DFT results

Crystal, Symmetry, System, Functional, v_median of heat carriers along the axis of largest κ [km/s], τ_median of heat carriers along the axis of largest κ [ps]
monoclinic Ba₂CuB₂O₆, #12, at T = 600 K, r²SCAN, 2.5, 1.3
orthorhombic Pt₃Cs₂S₄, #69, at T = 300 K, r2SCAN+rVV10, 1.3, 11